PET-OMat-S+D3(BJ) (machine-learned potential) gives ordered Rb₂Se₀.₅Te₀.₅ [R-3m] a bulk elastic modulus of 14 GPa.
Hartree-Fock predicts that MgZnCdBeSe₄ [I-4] has a bulk elastic modulus of 57 GPa.
PET-OMat-S (machine-learned potential) gives Zr₂AuGa [P4/mmm] a bulk elastic modulus of 115 GPa.
DFT-HSE06 predicts that WTi₄ [C2/m] has a bulk elastic modulus of 144 GPa.
DFT-PBEsol predicts that ordered ZnSe₀.₃₇₅Te₀.₆₂₅ [P3m1] has a bulk elastic modulus of 54 GPa.
DFT-PBEsol gives HfZrLiZn [P4mm] a bulk elastic modulus of 88 GPa.
PET-MAD-S 1.6 (machine-learned potential) predicts that Sc₂GeSe₄ [Fd-3m] has a bulk elastic modulus of 53 GPa.
DFT-PBEsol predicts that Ca₂ZnO₃ [Cmc2₁] has a bulk elastic modulus of 100 GPa.